Calculated properties

W2CoB2 [No. 71] by DFT (r2SCAN) -> E_form -0.4 eV/atom
NaAuTe2 [No. 127] by r²SCAN+rVV10 -> ρ 6.70 g cm⁻³, ΔE vs. competing phases 47 meV per atom, cohesive energy E_c 2.91 eV/atom
As2Te3O11 [No. 2] by r²SCAN+D4 -> static relative permittivity 17
Pd2TiTe2 [No. 115] by DFT (PBEsol) -> V/N 23 A^3/atom